Calculated properties

Within TASK, H at an O vacancy near the interface of amorphous Al₂O₃ with ZnO(11-20) (in the ZnO, 0.5 Å away from interface 1) (remark: one site in one model; shallow levels aren't counted; the passivant doesn't stay bonded at the defect; its depth differs with its charge) is found to have an equilibrium charge state with E_F = E_VBM of ZnO of 3 e and a q(E_F = E_CBM), ZnO of 1 e.